Computed values

At the r2SCAN+rVV10 level, an F atom (bonded to Ti; one of 2 alike) of intact adsorbed TiF4 on clean C54 TiSi2(001) surface (coverage 0.64 per nm²) (remark: the thin slab distorts; the surface is metastable, as it has a lower form) shows a d_F-Ti of 1.80 angstrom and a perpendicular height above the outermost heavy atom of the adsorbate-free substrate of 3.0 angstrom.